Computed values

Task: estimate the r²SCAN result for NaTcO$_{3}$ [#11].
Answer: shear modulus 71 GPa and E-modulus 176 GPa

Task: estimate the r²SCAN result for the (10$\bar{1}$) surface plane of YTa$_{3}$N$_{6}$ [#11] (remark: may be polar).
Answer: surface energy 1.3 J/m2